First-principles data

Within r²SCAN with HSE06 band edges, an yttrium-for-zinc substitution in cubic Zn$_4$SeS$_3$ (P$\bar{4}$3m, no. 215) (an ordered alloy) (remark: a charge may not be stable; the carriers may be the host's own; a further charge may be stable; this method missed its lab check) is found to have a highest stable defect charge state of 1 e.
Within r²SCAN, a Ga atom (bonded to 4 O; 2.94 Å from the defect) at interstitial H (charge +1; as a hydroxyl; nearest metals Zn at 2.3 Å, Zn at 2.5 Å, Ga at 2.6 Å, Zn at 2.8 Å and Ga at 2.9 Å) in amorphous Ga-Zn oxide (Ga:Zn = 1:2) (remark: not checked against measurements; a learned potential made the glass; includes a lasting rearrangement of the glass; without the cell's charged background, about 0.2 eV higher per unit of positive charge; with the core hole its sign may differ) is found to have an initial-state Ga 1s binding energy relative to the average for gallium in the defect-free film of 0.28 eV and an initial-state contribution to the Ga 1s binding energy shift, referenced to the same atom with no defect present of 0.04 eV.
the reaction Co(iPr-amd)2(g) + 2 SiH4(g) → CoSi2(s) + 6 C2H4(g) + 4 HCN(g) + 7 H2(g) (iPr-amd: N,N'-diisopropylacetamidinate) was studied in optB88-vdW//rev-vdW-DF2 (remark: this method missed its lab check, putting depositions too far uphill), where its reaction energy (electronic) equals 9.93 eV, its reaction free energy ΔG(T = 200 °C, p$_i$ = 1 bar for each gas) equals -1.49 eV, its reaction free energy ΔG(T = 300 °C, p$_i$ = 1 bar for each gas) equals -3.52 eV and its reaction free energy ΔG(T = 400 °C, p$_i$ = 1 bar for each gas) equals -5.56 eV.
Within RPBE//r²SCAN+rVV10, the reaction CoCp2 → Co(C5H5)* + C5H5* (dissociative adsorption) on bare Co(0001) surface (0.84 nm² cell) (remark: not checked against measurements) is found to have an adsorption energy before reaction (negative if bound) of 0.77 eV, an energy change on going from the separated reactants to the product of -0.28 eV and an energy change from the separated reactants to the product, at the best site located of -0.66 eV.